DFT results

tetragonal Nb-Ni-Zn compound NbNiZn2 (space group No. 123)
functional: DFT (r2SCAN)
color coordinate L*: 73
a* value: 2
b* (CIELAB color): -10
metric chroma C*ab: 10

Tl2Pb(SeO4)2 (space group R-3m)
functional: r2SCAN+rVV10
mean Bader charge on thallium atoms: 0.85 e
mean Bader charge on lead atoms: 1.54 e
mean Bader charge on selenium atoms: 2.93 e
mean Bader charge on oxygen atoms: -1.14 e

tetragonal cesium osmium oxide Cs4OsO4 (space group No. 87)
functional: DFT (r2SCAN)
V/N: 24.7 A^3/atom

Y2TaPt9 (space group P4/mmm)
functional: DFT (r2SCAN)
average atomic basin volume of yttrium from Bader analysis: 12.2 Å^3
average atomic basin volume of tantalum from Bader analysis: 11.7 Å^3
average atomic basin volume of platinum from Bader analysis: 18.2 Å^3

La3RuPt2Sn3 (space group P-62m)
functional: DFT (r2SCAN)
DOS at the Fermi level: 0.59 per eV per atom

triclinic Ni-Rh-Ir compound NiRh3Ir (space group No. 2)
functional: DFT (r2SCAN)
minimum Rh–Rh interatomic distance: 2.59 angstrom
dNN(Ni–Ir): 2.60 angstrom

tetragonal barium zirconium titanium oxide Ba8ZrTi7O24 (space group No. 107)
functional: DFT (r2SCAN)
calculated density: 6.01 g/cm³

orthorhombic La-In-Sn compound La4In3Sn (space group No. 25)
functional: DFT (r2SCAN)
DOS at the Fermi level: 0.61 per eV per atom

tetragonal Ca-Sc-Cu compound CaSc4Cu5 (space group No. 123)
functional: DFT (r2SCAN)
position of the reflectivity dip: 480 nm
reflectance at the dip minimum: 29 %

Ba2PdAg3Bi4 (space group P-4m2)
functional: r2SCAN+rVV10
mean Bader charge on barium atoms: 1.30 e
mean Bader charge on palladium atoms: -0.55 e
mean Bader charge on silver atoms: -0.32 e
mean Bader charge on bismuth atoms: -0.28 e

Sc2GaB2 (space group Cmmm)
functional: DFT (r2SCAN)
remark: metallic, and in good metals electrons carry most of the heat
Pugh's ratio B/G: 1.14
longitudinal acoustic velocity: 7.82 km/s
transverse speed of sound: 4.97 km/s
average elastic wave velocity vm: 5.46 km/s
Debye characteristic temperature: 687 K
minimum lattice thermal conductivity: 1.8 W m-1 K-1

monoclinic copper cobalt oxide Cu3Co9O16 (space group No. 8)
functional: r2SCAN+U
net magnetic moment μ: 0.00 μ_B/atom

monoclinic cesium calcium uranium sulfide Cs2Ca2US6 (space group No. 12)
functional: r2SCAN+rVV10
dNN(U–S): 2.56 angstrom
dNN(Ca–S): 2.82 angstrom
dNN(Cs–S): 3.45 angstrom

trigonal cesium silver titanium fluoride CsAgTiF6 (space group No. 149)
functional: hybrid DFT (HSE06)
calculated Eg (direct): 4.69 eV
calculated Eg^SOC: 4.57 eV
calculated smallest direct gap including spin–orbit coupling (SOC): 4.57 eV

cubic Y-Co-Al compound Y3Co4Al4 (space group No. 217)
functional: DFT (r2SCAN)
mean Bader charge on yttrium atoms: 1.55 e
mean Bader charge on cobalt atoms: -2.06 e
mean Bader charge on aluminum atoms: 0.90 e

rhombohedral magnesium hafnium nitride MgHfN2 (space group No. 166)
functional: DFT (r2SCAN)
electron mass m* in the basal (ab) plane: 0.36 m₀
effective mass of electrons along the crystallographic c axis: 0.41 m₀